Task: estimate the r²SCAN result for Al impurity in the Σ7 (0001) twist GB of hcp Ru (solute on the Ru site 1.1 Å away from the interface plane, boundary area of 1.33 nm² per solute atom) (remark: this method missed its lab check).
Answer: segregation energy ΔE_seg from a bulk Ru substitutional site (negative if bound) -0.48 eV

Q: What does GGA-PBEsol give for Cl at the coincidence-site-lattice interface Ru(0001)/β-Si3N4(0001) (1 solute per 1.58 nm², 25:3 surface unit cell match, twist angle 30°, Si3N4 strain 2.6% and 2.6%) (remark: not checked against measurements; an idealized interface, with no sites tried inside the Si3N4)?
A: The E_seg,min (from a bulk Ru substitutional site, negative if bound) is -2.67 eV.